First-principles data

Crystal  Space group  Case  experimental value  Method  Remark  Result
In2SnS  Pmn21, no. 31  lattice parameters set to In2SnSe values  -  AM05  -  density of states within about 0.2 eV of the Fermi energy 0.135 states/eV per atom
V3Cr3Ge2  R32, no. 155  (0001) plane strained biaxially by +0.8%  -  PET-OMat-S (machine-learned potential)  -  elastic strain energy 1.863 meV/atom; half-trace of the in-plane stress tensor (compression negative) 2.904 GPa
rhodium monogermanide (RhGe)  Pnma, no. 62  +2.25% [010]/[001] shear strain  unstrained RhGe (B31 (MnP type), Pnma): band gap = 0 eV (a metal, no gap)  PBEsol  -  calculated band gap 0.00 eV
CaMn2O5  Pmmn, no. 59  -  -  HSE06  -  magnetic moment 0.00 μ_B/atom
Mg4ZrAg5  P4/mmm, no. 123  -  -  PBEsol  without LO-TO splitting  highest optical phonon frequency at Γ 242 cm-1
Rh3Al  Pmmn, no. 59  -  -  SevenNet-0 (machine-learned potential)  -  ΔEf -0.52 eV/atom
InPS3Se  P1, no. 1  -  -  PBEsol  -  wavenumber of the lowest-lying optical phonon at the Brillouin zone centre (negative if imaginary) 62.06 cm-1; average electronic part of the relative permittivity 6.425; mean long-wavelength refractive index 2.535
TmMn2Ge2  I4/mmm, no. 139  (110) in-plane biaxial strain of +3%, no out-of-plane cell relaxation  -  SevenNet-0 (machine-learned potential)  -  elastic strain energy 22.80 meV/atom; half-trace of the in-plane stress tensor (compression negative) 6.784 GPa
LaCeCu2Si2  P-6m2, no. 187  -  -  MACE-MPA-0 (machine-learned potential)  -  cell volume per atom 20.7 Å3/atom
Hf2ZnNi3Al2  P3m1, no. 156  -  -  r²SCAN  -  ΔEf -0.59 eV/atom
Cs2LiYI6  Fm-3m  -  -  vdW-DF3-opt1  -  cell volume per atom 40.6 Å3/atom
SrLi2Ag  Cmcm, no. 63  -  -  HSE06  -  cell volume per atom 26.8 Å3/atom